* AgCsO2 (space group Cmcm): r2SCAN+rVV10 V/N 23.2 Å^3/atom
* BaKGeSi3 (space group P2_1): r2SCAN total magnetic moment per atom 0.00 Bohr magnetons per atom